Calculated properties

| Crystal | Space group | Case | Functional | Remark | Result |
|---|---|---|---|---|---|
| Ba2CdO3 | C2/c | - | TASK | - | electron effective mass m* 0.54 mₑ |
| TaNbCu3Al3 | P4mm | - | hybrid DFT (HSE06) | - | formation energy from the elements -0.04 eV/atom |
| MnSr2O2Cl2 | I4/mmm | - | r²SCAN+rVV10 | - | V/N 18.3 A^3/atom |
| Cu3Ti2Hf | P-3m1 | - | DFT (r2SCAN) | - | formation energy from the elements -0.10 eV/atom |
| PdPtCo2Si2 | P4mm | +2.25% axial strain in the [110] direction | DFT (r2SCAN) | - | lattice parameter a 3.595 Å; c 5.882 Å; mass per unit volume 10.39 g/cm3; mean nearest-neighbour distance 2.292 Å; shortest bond length from Pd to its first coordination sphere 2.356 Å; maximum distance from Pd to its first-shell neighbors 3.017 Å |
| MgBa3O4 | Pmmm | - | mBEEF | - | computed minimum vertical band gap 2.373 eV |
| Cu3Rh2Mo3 | P-4m2 | - | BEEF-vdW | - | mean density of states in a window of roughly ±0.2 eV centred on EF 0.777 states/eV per atom |
| Ti2W2S7Se | P3m1 | biaxially strained by +1.5% in the (0001) plane | rVV10 | - | computed electronic band gap 0.00 eV |
| In3AlZn2Ta6 | I4mm | - | PET-OMAD-S (machine-learned potential) | without LO-TO splitting | highest phonon wavenumber at q = 0 (without LO–TO splitting) 268 cm⁻¹ |
| Sr2Mn2OSe2F2 | I4/mmm | - | hybrid DFT (HSE06) | - | computed electronic band gap 2.75 eV |
| ordered Zn0.5Cd0.5P2 | Pc | - | r²SCAN+D3(BJ)-ATM | - | Γ-point frequency of the computational cell's topmost phonon branch 473.8 cm⁻¹ |
| Ag2CdSiSSe3 | Cm | +1% biaxial strain in the (001) plane | SevenNet-0 (machine-learned potential) | - | V/N 25.8 A^3/atom |
| Tl2BaSn2Te4 | C2/m | - | DFT-PBEsol | doubtful | mean clamped-ion dielectric constant 17.89; directionally averaged long-wavelength refractive index 4.229 |
| chalcopyrite SnMgP2 | - | +2.4% axial strain in the [110] direction | DFT-PBEsol | - | minimum optical phonon frequency ω_min at the Γ point (imaginary modes negative) 81.77 cm⁻¹ |
| PtTa | Pmma | +1% axial strain in the [001] direction | EAM (force field) | doubtful: it relaxed to a cell whose proportions differ from the given one's by over 8% | strain energy per atom 0.668 meV atom⁻¹; σ_uniaxial (tensile > 0) 1.283 GPa |
| pyrite-type palladium dinitride | Pa-3 | - | HSE12 | - | computed minimum vertical band gap 0.620 eV |